amorphous Ga-Zn oxide (Ga:Zn = 2:1), O atom (bonded to 2 Ga and 1 Zn at 1.84 to 1.97 Å), defect-free, quenched sample 5
functional: r2SCAN meta-GGA
remark: such values missed their lab check; a learned potential made the glass
¹⁷O C_Q: 5.37 MHz
asymmetry ηQ of the quadrupole coupling tensor: 0.20

amorphous Ga-Zn-O with Ga:Zn = 1:1, O atom (bonded to 2 Ga and 2 Zn; 2.67 Å from the defect) at interstitial H (charge -1; as H on metal; nearest metals Zn at 1.6 Å, Zn at 1.6 Å, Ga at 2.7 Å, Ga at 3.0 Å and Ga at 3.4 Å)
functional: r2SCAN meta-GGA
remark: such values missed their lab check; a learned potential made the glass; usually not the lowest form at this charge; includes a lasting rearrangement of the glass
¹⁷O C_Q: -2.50 MHz
asymmetry ηQ of the quadrupole coupling tensor: 0.34

amorphous In-Zn-O with In:Zn = 1:5, O atom (bonded to 1 In and 3 Zn; 3.74 Å from the defect) at interstitial H (charge +1; as a hydroxyl; nearest metals Zn at 2.4 Å, Zn at 2.4 Å, Zn at 2.5 Å, In at 2.7 Å and Zn at 2.7 Å)
functional: LAK on r2SCAN geometries
remark: such values missed their lab check; a learned potential made the glass
¹⁷O C_Q: -2.19 MHz

amorphous In-Ga-Zn oxide (In:Ga:Zn = 3:2:1), O atom (neighbours Ga at 1.87 Å (which has 4 O), Ga at 1.93 Å (4 O), In at 2.13 Å (6 O); 1.46 Å from the defect) at an O vacancy (charge +2; the missing O was bonded to 1 In and 2 Ga; nearest metals Ga at 1.7 Å, In at 2.4 Å, Ga at 2.9 Å, Ga at 3.0 Å and In at 3.4 Å)
functional: LAK on r2SCAN geometries
remark: such values missed their lab check; a learned potential made the glass; includes a lasting rearrangement of the glass
¹⁷O C_Q: 6.18 MHz
asymmetry ηQ of the quadrupole coupling tensor: 0.54

amorphous mixed oxide of indium, gallium and zinc in the atomic proportions 2:1:3, O atom (bonded to 3 In and 1 Zn; 3.26 Å from the defect) at an O vacancy holding one H (charge +1; as H on metal; the missing O was bonded to 2 In and 1 Ga; nearest metals In at 2.1 Å, In at 2.3 Å, Ga at 2.7 Å, Zn at 3.0 Å and Ga at 3.2 Å)
functional: LAK on r2SCAN geometries
remark: such values missed their lab check; a learned potential made the glass; includes a lasting rearrangement of the glass
¹⁷O C_Q: -3.11 MHz

amorphous In-Zn-O with In:Zn = 1:3, O atom (bonded to 1 In and 3 Zn; 3.50 Å from the defect) at an O vacancy holding two H (charge +2; as one H on metal and a hydroxyl; the missing O was bonded to 1 In and 3 Zn; nearest metals In at 1.9 Å, Zn at 2.2 Å, Zn at 2.2 Å, Zn at 2.3 Å and In at 3.3 Å)
functional: LAK on r2SCAN geometries
remark: such values missed their lab check; a learned potential made the glass
¹⁷O C_Q: 1.94 MHz

amorphous mixed oxide of indium, gallium and zinc in the atomic proportions 1:2:1, O atom (bonded to 2 Ga and 1 Zn; 2.99 Å from the defect) at interstitial H (charge -1; as H on metal; nearest metals Ga at 1.6 Å, Ga at 2.7 Å, Ga at 2.9 Å, Zn at 3.2 Å and Zn at 3.4 Å)
functional: LAK on r2SCAN geometries
remark: such values missed their lab check; a learned potential made the glass; usually not the lowest form at this charge
¹⁷O C_Q: 3.94 MHz

InGaZnO4 in the amorphous phase, O atom (bonded to 2 Ga and 1 Zn; 2.40 Å from the defect) at an O vacancy holding one H (charge -1; as H on metal; the missing O was bonded to 1 In, 1 Ga and 1 Zn; nearest metals Ga at 1.7 Å, Zn at 1.7 Å, In at 2.4 Å, Ga at 2.6 Å and In at 2.9 Å)
functional: r2SCAN meta-GGA
remark: such values missed their lab check; a learned potential made the glass; it may ionize in a larger cell; metals trap two of the electrons, and in HSE06 such forms are almost never as stable as charge +1
¹⁷O C_Q: 5.26 MHz
asymmetry ηQ of the quadrupole coupling tensor: 0.10